Formula & Symmetry & Case & Theory & Remark & Formation energy [eV] \\
\hline
V2IrCoSi2 & Pm & neutral V vacancy (site 4 of 8), 48-atom cell, from the pure elements & DFT-LDA & doubtful: it includes the strain energy of another functional's geometry & 3.28 \\
Cs$_2$CaSe$_2$ (cesium calcium selenide) & No. 15 & neutral V$_{Ca}$ defect, 30-site supercell, all Δμ = 0 relative to the elemental phases & MACE-MPA-0 (machine-learned potential) & - & 3.31 \\